* orthorhombic NiCo₃Si₈ (Cmmm), Ru_Co center (site 2 of 2), 1 in 6: DFT-r2SCAN DOS near EF (about ±0.4 eV) 0.265 states/eV per atom
* rhombohedral NiCoSi₄ (R3̄m), Pt_Ni center, 1 in 4: DFT-PBE DOS near EF (about ±0.4 eV) 0.204 states/eV per atom
* Ti₂CSn MAX phase (P6₃/mmc), Ge_Sn center, under +1.6% of biaxial strain in the (0001) plane (on the ordered crystal's own axes), 1 in 8: optB86b-vdW DOS near EF (about ±0.4 eV) 0.498 states/eV per atom
* orthorhombic FeMg₃B₈ (Cmmm): DFT-PBE DOS near EF (about ±0.4 eV) 0.311 states/eV per atom, spin polarisation of the electronic states near the Fermi level -3.97 %, highest spin moment of any atom 1.477 Bohr magnetons
* Be10HfZr (P6/mmm), neutral Hf-on-Be antisite (site 2 of 3), 36-atom cell: DFT-PBE DOS near EF (about ±0.4 eV) 0.275 states/eV per atom
* Ag: WC+SOC DOS near EF (about ±0.4 eV) 0.278 states/eV per atom
* tetragonal MoTiSr₂O₆ (I4/m), Al_Ti center, 1 in 4: DFT-PBE DOS near EF (about ±0.4 eV) 0.321 states/eV per atom
* tetragonal W₃Mo (I4/mmm), Nb_Mo center, under +1% of biaxial strain in the (001) plane, 25% Nb: SCAN DOS near EF (about ±0.4 eV) 0.422 states/eV per atom